{"formula": "cubic InSb(110) covered by cubic SnTe(110)", "xc": "r2SCAN+rVV10", "work of separation [J/m²]": 0.717, "shortest distance across [Å]": 2.93, "interface dipole [eV]": -0.0123}
{"formula": "AgNbO3/NaSbO3 grown on PbTiO3(001)", "xc": "a dielectric-dependent hybrid+SOC", "remark": "this method failed a lab check: barrier for electrons", "electron barrier from the first layer into the second [eV]": -0.653}
{"formula": "cubic HfO2(111) covered by hexagonal Zr(0001)", "xc": "r2SCAN+rVV10", "shortest distance across [Å]": 2.27, "interface dipole [eV]": 0.467}
{"formula": "In0.5625Ga0.4375As/In0.25Al0.75As0.75Sb0.25 grown on InP(001)", "xc": "HSE06+SOC", "electron barrier from the first layer into the second [eV]": 0.898, "hole barrier from the first layer into the second [eV]": 0.0902, "computed first layer's gap [eV]": 0.601, "computed second layer's gap [eV]": 1.59}
{"formula": "LaErIr2 intermetallic", "sg": "No. 123", "case": "(114) facet", "xc": "PBEsol", "surface energy [J/m2]": 1.42}
{"formula": "MoS2/PtSTe van der Waals heterostructure", "xc": "r2SCAN+rVV10 with HSE06 band edges", "remark": "this method failed a lab check: barrier for holes", "hole barrier from the lower sheet into the upper [eV]": 1.14}
{"formula": "TiTaWGeC2", "sg": "No. 186", "xc": "r2SCAN", "bulk modulus [GPa]": 233}
{"formula": "cubic GaP(110) on an orthorhombic Ge2ON2(110) substrate", "xc": "r2SCAN+rVV10 with HSE06 band edges", "valence offset (film less substrate) [eV]": 2.17, "conduction offset (film less substrate) [eV]": -0.0754}
{"formula": "P4/mmm K2PdCl4(111) on P4/mmm K2PtCl4(111)", "xc": "r2SCAN+rVV10 with HSE06 band edges", "valence offset (film less substrate) [eV]": -0.792, "conduction offset (film less substrate) [eV]": -0.815}
{"formula": "Imm2 Cu2GeTe3(010) on F-43m GaSb(110)", "xc": "r2SCAN+rVV10", "shortest distance across [Å]": 2.53, "interface dipole [eV]": -0.0289}
{"formula": "TmNi2RuBe2 intermetallic", "sg": "No. 65", "case": "(110) facet, non-spin-polarized", "xc": "r2SCAN", "surface energy [J/m2]": 2.27}
{"formula": "Li4Zn3Si2O8(O2)", "sg": "No. 20", "xc": "r2SCAN", "density [g/cm³]": 3.69, "energy above competing phases [meV/atom]": 119, "cohesive energy [eV/atom]": 4.71}